Compound; Space group; Case; Method; Remark; Isotropic ²⁹Si hyperfine coupling a [MHz]; Axial ²⁹Si hyperfine coupling b (A∥ = a + 2b) [MHz]
4H-SiC; P63mc; C on Si's site next to F on C's site, 4H polytype, charge 0, spin 1/2, on the hexagonal site of Si and the quasi-cubic site of C, about Cs symmetry, nucleus: Si with 4 C at 1.87 to 2.00 Å, 3.22 Å from the atom with the most spin; DD-PBE0 on HSE06 geometries; the isotropic part lacks core polarization; -71.7; -7.35
Si; -; substitutional Au impurity complexed with a vanadium interstitial defect, charge +1, spin 1/2, about C2v symmetry, nucleus: Si with 3 Si at 2.35 to 2.39 Å, 1 V at 2.43 Å and 1 Au at 2.46 Å, 2.43 Å from the atom with the most spin, mean of 2 alike; PBEsol on HSE06 geometries; "the ground state is unsure; may be spin-contaminated; the isotropic part lacks core polarization"; 24.9; 4.55